## polar o-phase (Pca21) Hf$_{0.5}$Zr$_{0.5}$O$_{2}$ (101) film with 7 layers of metal ions and vacuum on both sides, clean slab, c as the polar axis, Hf layers alternating with Zr layers
r²SCAN+rVV10 results
remark: not checked against measurements; it may have no barrier to the lower form; only metastable
E$_{vac}$(P+ face) − E$_{vac}$(P− face): -1.91 eV